First-principles data

Task: estimate the HSE06 on r2SCAN geometries result for the recoil ejection of Cl from the surface of amorphous HfO2 with 6.7 OH per nm², then modified (added HCl: 0.8 per nm²) (kick along the outward normal to the Cl atom, which has 1 Cl-Hf bond to the surface and lies 1.27 Å below the highest atom, 1.19 nm² cell at 0 K) (remark: not checked against measurements; a learned potential made the glass).
Answer: energy to remove a neutral Cl atom to infinity without relaxation 5.68 eV

Task: estimate the HSE06 on r2SCAN geometries result for the recoil ejection of SiO from the surface of Si0.5Ge0.5(100)-(2×1), with one H on each dimer atom, then modified (added O: 19.6 per nm²) (kick along the outward normal to the group SiO as a whole with ligands that it shared with its neighbours, which has 2 Si-O, 1 Si-Ge and 1 O-Si bonds to the surface and whose Si lies 4.75 Å below the highest atom, 1.22 nm² cell at 0 K) (remark: not checked against measurements).
Answer: unrelaxed removal energy of neutral SiO (all atoms fixed) 12.54 eV